According to r2SCAN+rVV10, beta-Zr$_2$N$_2$S has a formation energy of -2.04 eV atom⁻¹. According to r2SCAN+U, LiNiO4Sb [Imma] has a formation energy of -1.74 eV atom⁻¹.